single P diffusion step at -5.0% strain across the O–Ge–O unit, with Ge in place of Si(IV), at the SiO2-on-Si(001) boundary (structural model A, around site 28, 148° and 148° Si–O–Si bridges)
functional: PET-MAD (a learned potential)
energy change in the hop: 0.183 eV
migration barrier: 1.42 eV

O–Si(IV)–O hop of boron around site 104 (∠Si–O–Si = 141° and 141°) in model B of amorphous SiO2 at an applied strain of +8.0%
functional: PET-MAD (a learned potential)
energy change in the hop: 0.446 eV
migration barrier: 1.12 eV